First-principles data

We ran r2SCAN meta-GGA on Co1 Cu1 S2 [R-3m] and found that its calculated band gap is 0.00 eV.

We ran DFT (PBEsol) on Ga1 N3 Sc2 [P3m1] and found that its calculated band gap is 0.84 eV.

We ran HSEsol on La1 O3 Y1 [P3m1] and found that its calculated band gap is 5.27 eV.

We ran HSE06 hybrid DFT on wurtzite MgTe [P63mc] (+0.5% biaxial strain in the (0001) plane) and found that its calculated band gap is 3.08 eV. In experiments on unstrained MgTe (β, wurtzite, P63mc), the band gap is 3.49 eV (direct).